{"compound": "ZnSnSSe", "system": "sheet, on the lattice of SnCdSSe", "method": "PBE", "remark": "doubtful", "CBM depth below vacuum [eV]": 4.3}
{"compound": "SnZrS₄", "system": "sheet", "method": "r2SCAN", "CBM depth below vacuum [eV]": 6.3}
{"compound": "TiNbSi₂", "space_group": "Pmmm", "method": "PET-OMat-S (machine-learned potential)", "incompressibility [GPa]": 148}
{"compound": "1T-TiSe₂", "system": "at 4 GPa", "method": "MS2", "average DOS within approximately ±0.2 eV of the Fermi level [states/eV per atom]": 0.267, "mean carrier speed at the Fermi energy [10⁵ m/s]": 4.643}